DFT results

Task: estimate the r2SCAN meta-GGA result for Ca3Mn2NiSi3 (P4/nmm).
Answer: net magnetic moment μ 0.00 μB per atom

Q: What does r2SCAN meta-GGA give for KMn$_{2}$(CN$_{2}$)N (P4/mmm)?
A: The net magnetic moment μ is 0.00 μB per atom.

Task: estimate the GGA-PBE result for intermetallic GdMg$_{5}$Cu$_{2}$ (Immm).
Answer: net magnetic moment μ 0.00 μB per atom

Q: What does HSE06 hybrid DFT give for lanthanum silver titanium oxide (LaAgTi$_{2}$O$_{6}$) (P4/mmm)?
A: The net magnetic moment μ is 0.00 μB per atom.

Task: estimate the r2SCAN meta-GGA result for thorium vanadium hydride (ThVH$_{4}$) (I4$_{1}$/amd).
Answer: net magnetic moment μ 0.34 μB per atom

Q: What does r2SCAN meta-GGA give for Ba3CuPdO5 (Imma)?
A: The net magnetic moment μ is 0.00 μB per atom.

Task: estimate the r²SCAN+U result for TiVO4 (P21) (remark: the magnetic order is undecided).
Answer: net magnetic moment μ 0.17 μB per atom

Task: estimate the r2SCAN meta-GGA result for RbB$_{2}$F$_{7}$ (C2).
Answer: net magnetic moment μ 0.00 μB per atom

Task: estimate the HSE06 hybrid DFT result for lutetium bismuth tungsten oxide (LuBiWO$_{6}$) (P$\bar{1}$).
Answer: net magnetic moment μ 0.00 μB per atom

Task: estimate the r²SCAN+rVV10 result for silver germanide (Ag$_{6}$Ge) (P6$_{3}$/m).
Answer: net magnetic moment μ 0.00 μB per atom

Q: What does HSEsol give for cesium cadmium gold sulfide (CsCdAuS$_{2}$) (Cmme)?
A: The net magnetic moment μ is 0.00 μB per atom.

Task: estimate the r²SCAN+rVV10 result for Fe(OH)Cl$_{2}$·H$_{2}$O (P1).
Answer: net magnetic moment μ 0.00 μB per atom